Within rev-vdW-DF2, NiCl2 adsorbed on the Al/Ni-terminated (110) surface of NiAl precovered with Al at 12.8 nm⁻² (0.94 nm² cell) (remark: it may split as it lands) is found to have a d(Ni_ads–Al_surf), shortest of 2.35 Å, a d(Cl_ads–Al_surf), shortest of 2.25 Å and a Ni–Cl bond distance in the adsorbate of 2.32 Å.